DFT results

gaseous CoH(OH)(CO)2(NO) by r2SCAN-D4//ωB97X-D3(BJ) (remark: spin-contaminated) -> energy of the triplet relative to the singlet 59.8 kJ/mol